{"compound": "rhombohedral Ge4Pd3", "space_group": "No. 166", "system": "(10-11) facet, slab: large", "method": "BEEF-vdW, on RPBE's structures", "H adsorption energy (BEEF-vdW) [eV]": -0.10, "CO adsorption energy (BEEF-vdW) [eV]": -0.411, "BEEF-vdW adsorption energy of H relative to that of CO [eV]": 0.31}
{"compound": "Ba6Mg11F34", "space_group": "P-1", "method": "DFT-r2SCAN", "total magnetic moment per atom [μB/atom]": 0.00}
{"compound": "monoclinic Ca5O6Sr", "space_group": "No. 12", "method": "DFT (LDA)", "calculated energy band gap [eV]": 3.37}
{"compound": "monoclinic lutetium pyrosilicate (Lu2Si2O7)", "space_group": "No. 12", "method": "PBEsol, at the ground state's structure", "estimated energy of the trivalent cerium 5d state below the bottom of the conduction band [eV]": 0.41}
{"compound": "hexagonal AgSiTm", "space_group": "No. 189", "method": "DFT-r2SCAN", "incompressibility [GPa]": 101}
{"compound": "stishovite (silica)", "system": "(310) facet", "method": "DFT-r2SCAN", "γ_surf [J/m^2]": 1.66, "experiment": "SiO2 (phase not stated): mean surface energy 0.287 J/m²"}
{"compound": "tetragonal distrontium iridium tetroxide (Sr2IrO4)", "space_group": "No. 139", "system": "(110) facet", "method": "DFT-r2SCAN", "γ_surf [J/m^2]": 1.00}
{"compound": "Sc6Ru7Al16", "space_group": "Fm-3m", "method": "DFT-PBEsol", "incompressibility [GPa]": 138}